First-principles data

According to DFT (LDA), a CuInP2S6-type monolayer of CuBiP2Se6 (relaxed from a polar start, dipole pointing up) (remark: not checked against measurements; another form is lower than the polar one) has a theoretical band gap of 1.3 eV.

According to r2SCAN with half a core hole, an O atom (of a hydroxyl; neighbours Zn at 2.05 Å (which has 5 O), In at 2.22 Å (6 O), In at 2.25 Å (6 O); H at 0.967 Å; 0.97 Å from the defect) at interstitial H (charge +1; as a hydroxyl; nearest metals Zn at 2.6 Å, In at 2.7 Å, In at 2.8 Å, Ga at 3.2 Å and Ga at 3.2 Å) in underdense amorphous InGaZnO<sub>4</sub> of density 5.53 g/cm³ (remark: such values missed their lab check; a learned potential made the glass; includes a lasting rearrangement of the glass) has a shift of the onset of the O K-edge absorption (relative to the same atom without the defect) of 2.17 eV and a shift of the centroid of the O K-edge absorption (relative to the same atom without the defect) of 1.24 eV.

According to PBEsol ΔSCF on r2SCAN+rVV10 geometries, a C atom (in a molecule with no bond to the surface; bonded to 2 H, N and C; one of 2 alike) of intact adsorbed SiMe3(NEt2) on hydroxylated α-Al<sub>2</sub>O<sub>3</sub>(0001) slab carrying 15.3 bridging OH groups per square nanometer of surface (0.73 nm⁻² coverage) (remark: not checked against measurements) has a core-level C 1s binding-energy shift (relative to C bonded to 2 H, N and C in gaseous SiMe3(NEt2)) of -1.13 eV.

At the r2SCAN+rVV10 level, a shorted capacitor of wurtzite Al0.67Sc0.33N (0001) between Ti-ended TiN(111) electrodes (8 cation planes thick, ordered alloy with zigzag chains of the rarer cation, rock-salt TiN strained to fit the film, abrupt single-domain model, with Al in place of all the outermost cations at its top interface, polarized toward the top interface) (remark: not checked against measurements) shows a mean out-of-plane polar cation-anion offset in the bulk of 0.50 Å.

According to DFT-PBEsol, the layered hexagonal polymorph of Al<sub>0.67</sub>Sc<sub>0.33</sub>N (kept unbuckled) containing 4.17% zinc in its cation sublattice and 4.17% oxygen in its anion sublattice (cell and ions relaxed to zero stress, single Al<sub>30</sub>Sc<sub>16</sub>Zn<sub>2</sub>N<sub>46</sub>O<sub>2</sub> SQS cell) (remark: not checked against measurements) has a lattice constant a of 3.432 Å and a lattice constant c of 4.300 Å.

At the rev-vdW-DF2 level, solid C3H6NSb (SMILES [CH3][Sb]([CH3])[C]#N) (C2/c molecular crystal with 4 formula units in the primitive unit cell) (remark: this method missed its lab check on differences between like compounds; probably too high, as the crystal has no thermal expansion or disorder) shows a sublimation entropy at 298 K and 1 bar of 186 J/(mol K).

According to r2SCAN on PBEsol geometries, a random distribution of silicon vacancies in SiTi (Pnma) (24% Si-site defects, equivalent to 12.0 in every 100 lattice sites, spins initialized ferromagnetically) (remark: the lattice partly rebuilt itself on relaxing; a cell changed shape, which a film might not allow; not fully relaxed; this functional tends to overestimate metals' moments; relaxed without spin) has a density of states at the Fermi level of 0.69 states/(eV atom).

At the DFT (r2SCAN) level, hexagonal ZnO (P63mc) with Ta substituting for 6.25% of the Zn atoms (2.6×10²¹ cm⁻³) (periodic neutral dopants, r2SCAN lattice of the undoped material, dopant site symmetry 1, SOC not included) (remark: not checked against measurements; the host is distorted throughout the cell; another form is close in energy, and other methods may prefer it; its carriers are neither clearly free nor bound) shows a mean energy of the Ta d level in the conduction band (above the valence band edge) of 4.37 eV, a bottom of the Ta d level in the conduction band (above the valence band edge) of 3.37 eV, a top of the Ta d level in the conduction band (above the valence band edge) of 5.38 eV, a filling of the Ta d level in the conduction band of 0.0 % and a share on Ta of the Ta d level in the conduction band of 50 %.

At the rev-vdW-DF2//r2SCAN+rVV10 level, the etch step *Ga + *NH2 + HCl(g) + H2O(g) → *Ga-Cl + H2O(g) + NH3(g) (HCl turning NH2 into NH3, with H2O as the proton's relay) on GaN(0001) with 75% of the surface Ga atoms terminated by NH<sub>2</sub> and 25% by NH<sub>3</sub> (lateral cell area of 1.05 nm²) (remark: not checked against measurements; the polar slab has an unscreened field) shows a co-adsorption energy of both molecules before reaction (negative if bound) of -0.82 eV, a reaction energy (from the separated reactants to the separated products) of -1.29 eV, a reaction energy (from the separated reactants to the adsorbed products, before desorption) of -1.73 eV and a desorption energy of both gaseous products of 0.44 eV.

At the r2SCAN+rVV10 level, the Zn interstitial in ordered GeSe<sub>0.75</sub>S<sub>0.25</sub> (P-1) (chemically ordered alloy) shows a Bader charge of the Zn atom (defect charge +2) of 0.69 e and a Bader charge of the Zn atom (defect charge 0) of 0.71 e.

According to harmonic transition-state theory on RPBE//rev-vdW-DF2, the reaction Si3H8* → SiH3SiH2SiH2* + H* on Si-terminated tetragonal MoSi2(112) precovered with 1.8 C6H6 per nm² (1.65 nm² cell) (remark: an adsorbed state may be short-lived) has a log10 of the backward rate constant in s⁻¹ (300 °C, per site at unit coverages) of 1.4.

At the LAK on r2SCAN geometries level, a Ga atom (bonded to 5 O; to 4 O without the defect; 3.50 Å from the defect) at an O vacancy holding two H (charge 0; as two H on metals; the missing O was bonded to 3 Ga; nearest metals Ga at 1.7 Å, Ga at 1.9 Å, Ga at 2.1 Å, Zn at 2.9 Å and Ga at 3.0 Å) in amorphous Ga-Zn-O with Ga:Zn = 5:1 (remark: such values missed their lab check; a learned potential made the glass) shows a quadrupole coupling C_Q of ⁷¹Ga of 18.7 MHz.

At the r2SCAN+rVV10 level, Sr- and Mo-codoped o-HfO<sub>2</sub> (Pca2₁), Sr at 3.12% and Mo at 3.12% of the cation sublattice (cell and ions relaxed to zero stress, single Hf<sub>30</sub>SrMoO<sub>64</sub> SQS cell) shows a mean Bader charge of Sr of 1.59 e, a mean Bader charge of Hf of 2.73 e, a mean Bader charge of Mo of 2.85 e and a mean Bader charge of O of -1.35 e.

At the r2SCAN+rVV10 level, an MFM capacitor at V = 0 (film: Pca21 ZrO<sub>2</sub> (001), both electrodes: Al (110)) (8 cation planes thick, fcc Al strained to fit the film, abrupt single-domain model, polarization counted from cubic fluorite, polarized from bottom to top, with one O moved from the film's outermost layer into the electrode at the top interface, one per 80 Å², neutral cell, planes counted from the interface that the polarization points away from) (remark: not checked against measurements; the electrode is strained by up to 6.5%; an electrode reconstructed) shows a mean cation Bader charge in cation plane 7 of 2.65 e and a mean cation Bader charge in cation plane 8 of 2.05 e.

According to PBEsol ΔSCF on r2SCAN geometries, F incorporated on the O sublattice complexed with Zr incorporated on the La sublattice in hexagonal La<sub>2</sub>O<sub>3</sub> (P-3m1) (charge 0, on the O site with 6 La at 2.73 Å, atom: Zr with 5 O at 2.06 to 2.25 Å, part of the defect) (remark: such values missed their lab check, which had only other elements) has a core-level Zr 3d binding-energy shift (relative to Zr on La's site at charge +1) of -1.45 eV.

At the r2SCAN+rVV10 level, a surface C atom (bonded to 2 H and O, and to O of the adsorbate; 0.1 Å below the adsorbate-free surface's top heavy atom) beside reacted atomic O (turned into OH (with H from the slab, on C)) on α-cristobalite SiO<sub>2</sub>(101) with a surface OCH<sub>3</sub> density of 4.9 nm⁻² (0.61 nm⁻² coverage) (remark: other products may be lower) shows a shortest bond length C-H of 1.09 Å, a longest bond length C-H of 1.10 Å, a bond length C-O of 1.43 Å and a bond length C-O (to the adsorbate) of 1.38 Å.

According to r2SCAN+rVV10, the reaction O-H* + InMe3 → O-InMe2* + CH4 (first ligand exchange) on OH/H-terminated GaAs(110), with one OH per surface Ga and one H per surface As (1.35 nm² slab cell) has a H-C distance at the transition state (a bond that the reaction forms) of 1.54 Å, a In-O distance at the transition state (a bond that the reaction forms) of 2.26 Å, a O-H distance at the transition state (a bond that the reaction breaks) of 1.12 Å, a In-C distance at the transition state (a bond that the reaction breaks) of 2.52 Å and a lower bound on the transition state's imaginary frequency of 692 cm-1.

According to ωB97M-V/SMD//B3LYP-D4, the first activated complex formed as HF splits the gallium–oxygen bond of Ga(OH)<sub>2</sub>(H<sub>2</sub>O)-OGa(OH)<sub>2</sub>(H<sub>2</sub>O) (a cluster mimicking Ga<sub>2</sub>O<sub>3</sub>) in aqueous solution (3 further explicit waters, etchant at 1 mol/L, a path on which the metal first binds the new group; at this point: Ga-F forms) has a Ga-F Wiberg bond order (forming bond) of 0.14.

According to HSE06 on r2SCAN geometries, an In atom (bonded to 5 O; 2.71 Å from the defect) at interstitial H (charge -1; as a hydroxyl; nearest metals Ga at 2.5 Å, In at 2.5 Å, In at 2.7 Å, In at 2.7 Å and In at 2.8 Å) in amorphous In-Ga oxide (In:Ga = 1:1) (remark: such values missed their lab check, which had only other elements; a learned potential made the glass; it may ionize in a larger cell; metals trap two of the electrons, and in HSE06 such forms are almost never as stable as charge +1; includes a lasting rearrangement of the glass) has a quadrupole coupling C_Q of ¹¹⁵In of 187 MHz.

According to DFT (r2SCAN), diffusion of interstitial In in NTa (P-6m2) has a Bader charge of In (at the transition state) of 0.28 e, a magnetic moment of In (at the transition state) of 0.04 μB, a relaxation volume (at the transition state) of 28.7 Å³, a shortest In-N distance (at the transition state) of 1.98 Å and a shortest In-Ta distance (at the transition state) of 2.40 Å.

At the r2SCAN+rVV10 level, the reaction Ti(NMe2)4 → Ti(NMe2)3* + NMe2* (dissociative adsorption) on bare Ge(100), with buckled dimers (p(2×2)) (1.28 nm² cell) (remark: not checked against measurements) shows a reaction energy (from the separated reactants to the product) of -1.94 eV and a reaction energy (from the separated reactants to the product, at the best site found) of -2.48 eV.

At the DFT (r2SCAN) level, an As dangling bond (backed by two Ga) with S in place of the As near the interface of Al2O3 on As-terminated GaAs(001) (top interface Al<sub>2</sub>O<sub>3</sub>/GaAs(001) with As termination, no. 1, 0.7 Å on the GaAs side) (remark: one site in one model; not checked against measurements) shows a passivation reaction energy (negative if exothermic) exchanging atoms with orthorhombic S8 and grey As (Fermi level at mid-gap of GaAs) of -1.12 eV.

At the DD-PBE0 on HSE06 geometries level, a substitutional Se atom complexed with the Ni interstitial in Si-I (charge +1, spin 1/2, about Cs symmetry, nucleus: Ni with 5 Si at 2.31 to 2.41 Å and 1 Se at 2.43 Å, part of the defect, 4.6 Å from the atom with the most spin) (remark: not checked against measurements; probably depends on the cell's size) shows a quadrupole coupling eQVzz/h of ⁶¹Ni of -5.74 MHz.

According to r2SCAN+rVV10, a single Zn adatom on monolayer 1T-ZrS2 (remark: may depend on the cell and k-mesh) has a distance to the nearest S atom (at its lowest site) of 2.23 Å, a height above the clean surface's outermost atom (at its lowest site) of 0.74 Å, a Bader charge (at its lowest site) of 0.94 e and a magnitude of its Hirshfeld spin moment (at its lowest site) of 0.03 μB.